* PdSO4 (C2/c, #15), cobalt on the palladium site (Co(Pd)): r2SCAN with HSE06 band edges (remark: further charges may be stable) number of unpaired electrons (q = 0) 3